DFT results

ThZn2 (space group P63/mmc) by DFT (r2SCAN) → formation energy -0.32 eV atom⁻¹
Ge2Y (space group P6/mmm) by PBE, from the Fermi surface → average plasma frequency ωp 5.81 eV